First-principles data

According to r2SCAN, Sn in place of Si at the interface of CoSi2(001) on Si(001), with half a plane of Co (1.69×10¹⁴ per cm²) (remark: an idealized interface; this method failed its lab check) has an n-type SBH of 0.55 eV and a barrier height for hole injection from the contact of 0.23 eV.
According to r2SCAN with HSE06 band edges, Nb on GaN (101̄0) (remark: this method failed its lab check) has an E_c − E_F at the interface of 0.54 eV and an E_F − E_v at the interface of 2.61 eV. In experiments on Nb on GaN, the Schottky barrier for electrons is 0.63 eV (n-type, ideality factor 1.5).
At the r2SCAN with HSE06 band edges level, PtSn on SiGe (110) (remark: this method failed its lab check) shows an E_c − E_F at the interface of 0.82 eV and an E_F − E_v at the interface of 0.21 eV.
According to r2SCAN with hybrid band edges, a-Al₀.₇Be₀.₃O₁.₁₆N₀.₁₃ on GaN (remark: a learned potential made the glass; this method failed a lab check: barrier for electrons) has a conduction band offset E_c(Al₀.₇Be₀.₃O₁.₁₆N₀.₁₃) − E_c(GaN) of 2.421 eV.
At the r2SCAN with HSE06 band edges level, TiSi on Si (100), with F segregated at the interface (remark: this method failed its lab check) shows an E_c − E_F at the interface of 0.50 eV and an E_F − E_v at the interface of 0.62 eV.
According to r2SCAN with HSE06 band edges, CuAl₂ on Si (111) (remark: this method failed its lab check) has an E_c − E_F at the interface of 0.62 eV and an E_F − E_v at the interface of 0.50 eV.
At the r2SCAN with HSE06 band edges level, VNi₂Ga on SiGe (100) (remark: this method failed its lab check) shows an E_c − E_F at the interface of 0.61 eV and an E_F − E_v at the interface of 0.42 eV.
According to r2SCAN with HSE06 band edges, Au5Sn on AlN(000-1) (remark: this method failed its lab check) has an E_c − E_F at the interface of 3.20 eV and an E_F − E_v at the interface of 2.41 eV.
According to r2SCAN+rVV10 with HSE06 band edges, monolayer MoSSe (S side down) on Rh(111) (remark: this method failed a lab check: a barrier's change between two contacts, against spectra) has an E_c − E_F at the interface of 0.74 eV and an E_F − E_v at the interface of 1.207 eV.
At the r2SCAN+rVV10 with HSE06 band edges level, CoSi₂ (111)/monolayer h-BN shows an E_c − E_F at the interface of 3.762 eV and an E_F − E_v at the interface of 1.859 eV.
According to r2SCAN+rVV10 with HSE06 band edges, the LiF (110)/In (101) interface has an E_c − E_F at the interface of 5.72 eV.
At the r2SCAN+rVV10 with HSE06 band edges level, SiC (110) (F4̄3m) contacted by hexagonal Hf (101̄1) (remark: this method failed a lab check: a barrier's change between two metals on one substrate) shows an E_c − E_F at the interface of 0.72 eV and an E_F − E_v at the interface of 1.51 eV. When Hf on SiC (6H) is measured, the Schottky barrier for electrons is 0.97 eV ((0001) face, n-type, Si-face, as-deposited contact).
At the r2SCAN with HSE06 band edges level, Ta₅B₆ on GaN (101̄0) (remark: this method failed its lab check) shows an E_c − E_F at the interface of 1.05 eV and an E_F − E_v at the interface of 2.10 eV.
According to r2SCAN+rVV10 with HSE06 band edges, tetragonal TlSe (100) contacted by tetragonal Ni₂B (110) (remark: this method failed a lab check: a barrier's change between two metals on one substrate) has an E_c − E_F at the interface of 0.13 eV and an E_F − E_v at the interface of 0.39 eV.
According to r2SCAN with HSE06 band edges, HfGa₃ on GaN (0001) (remark: this method failed its lab check) has an E_c − E_F at the interface of 0.02 eV and an E_F − E_v at the interface of 3.13 eV.
According to r2SCAN, Se in place of Ge at the interface of PdGe(001) on Ge(111) (1.2×10¹⁴ per cm²) (remark: an idealized interface; this method failed its lab check) has an n-type SBH of 0.28 eV and a barrier height for hole injection from the contact of 0.07 eV.
According to r2SCAN+rVV10 with HSE06 band edges, the diamond-type C (110)/AgMg (110) interface has an E_c − E_F at the interface of 4.05 eV.
According to r2SCAN with HSE06 band edges, Sc3Si5 on 3C-SiC(001) (remark: this method failed its lab check) has an E_c − E_F at the interface of -0.02 eV and an E_F − E_v at the interface of 2.25 eV.
According to r2SCAN with hybrid band edges, amorphous Mg0.7Hf0.3O0.95N0.24 on Si (remark: a learned potential made the glass; this method failed its lab check) has a conduction band offset E_c(Mg₀.₇Hf₀.₃O₀.₉₅N₀.₂₄) − E_c(Si) of 1.097 eV and a valence band offset E_v(Si) − E_v(Mg₀.₇Hf₀.₃O₀.₉₅N₀.₂₄) of 2.432 eV.
At the r2SCAN with HSE06 band edges level, YAs on AlGaN2(000-1) (remark: this method failed its lab check) shows an E_c − E_F at the interface of 1.76 eV and an E_F − E_v at the interface of 2.42 eV.
According to r2SCAN+rVV10 with HSE06 band edges, trigonal BeF₂ (101̄0) contacted by orthorhombic NiGe (011) (remark: this method failed a lab check: a barrier's change between two metals on one substrate) has an E_c − E_F at the interface of 3.23 eV and an E_F − E_v at the interface of 7.83 eV.
At the r2SCAN with HSE06 band edges level, HfIr₃ on ZnO (0001̄) (remark: this method failed its lab check) shows an E_c − E_F at the interface of 0.01 eV and an E_F − E_v at the interface of 2.49 eV.
According to r2SCAN with HSE06 band edges, Pd₂Si on BAs (001) (remark: this method failed a lab check: a barrier's change between two contacts on one III–V crystal; this method failed a lab check: a barrier's change between two nitrides or other such compounds on Si or Ge) has an E_c − E_F at the interface of 1.54 eV and an E_F − E_v at the interface of 0.22 eV.
According to r2SCAN+rVV10 with HSE06 band edges, cubic Lu₂O₃ (100) contacted by tetragonal MoO₂ (001) (remark: this method failed a lab check: a barrier's change between two metals on one substrate) has an E_c − E_F at the interface of 2.38 eV and an E_F − E_v at the interface of 3.34 eV.